Crystal  Case  Functional  Remark  Energy relative to AbBcBbA BcCaCcB stacking [meV per unit cell]  Interlayer spacing d (between the facing atomic planes) [Å]
parallel bilayer of MoSi2N4 in AbBcBbA AbBcBbA stacking  bottom-up stacking notation, uppercase anions  LDA  not checked against measurements  41.17  3.619